Computed values

With DFT-r2SCAN, we obtain for Gd on the In site (Gd$_\text{In}$) in indium gallium zinc oxide (#160) a QTAIM charge of the Gd atom with the defect in the 0 charge state of 2.21 e.